[transition-state theory on ωB97M-V//r²SCAN+rVV10] amorphous SiO2 film surface with an areal OH density of 4.1/nm², MoO2Cl2 adsorbed on a full inhibitor layer of butylphosphonic acid (bound by BuPO3H2 + OH* → PC4H10O3* + H2O; 3.4 per nm²), 1.45 nm² cell (remark: not checked against measurements; one patch of a glass that a learned potential made; the slab has a lower form; with estimated vibrations): Ea(molecular desorption, 400 °C) in the Arrhenius rate law = 0.87 eV, log10 of the rate constant for non-dissociative desorption in s⁻¹ at 250 °C = 8.9, log10 of the rate constant for non-dissociative desorption in s⁻¹ at 400 °C = 10.8, log10 of the rate constant for non-dissociative desorption in s⁻¹ at 550 °C = 12.0
[LAK on r²SCAN geometries] amorphous InGaZnO4, In atom (bonded to 5 O and 1 H; to 6 O without the defect; 2.07 Å from the defect) at an O vacancy holding one H (charge +1; as H on metal; the missing O was bonded to 1 In and 3 Zn; nearest metals Zn at 1.8 Å, Zn at 2.0 Å, In at 2.2 Å, Zn at 2.6 Å and Ga at 3.3 Å) (remark: such values missed their lab check, which had only other elements; a learned potential made the glass): C_Q(¹¹⁵In) = 172 MHz
[RPA@PBEsol//r²SCAN+rVV10] SiH4 on a-HfO2 with 6.7 F per nm², coverage 0.84 per nm², intact (remark: not checked against measurements; one small patch, and a learned potential made the glass; the surface is metastable, as it has a lower form): adsorption energy E_ads (negative = exothermic) = -0.34 eV
[rev-vdW-DF2] clean (2 × 1) Si(001) surface, band of the umbrella of SnH3 bonded to Si (one mode per cell) at the reacting site after the step SnH4(g) → SnH3* + H* (at the two atoms of one dimer (bare Si and bare Si)), 2.4 nm² cell (remark: not checked against measurements; the product may have lower forms): integrated IR absorption intensity per cell, polarised along the surface normal = 99 km/mol